According to PBE, LuCu6Al6 (Immm, #71) has an enthalpy of formation of -0.34 eV per atom.